{"compound": "Li2Ti2NiPdIn2", "space_group": "P-4m2", "system": "temperature: 600, bands: hse06, carriers: holes, doping: 19", "method": "phonons at Γ and the response to a field (r2SCAN)", "low-frequency dielectric constant used as input to AMSET": 35.0, "effective polar phonon energy [meV]": 29}
{"compound": "SnTa2MoSe3S3", "space_group": "P6_3", "method": "HSEsol", "remark": "without LO-TO splitting", "top zone-centre optical mode [cm-1]": 405}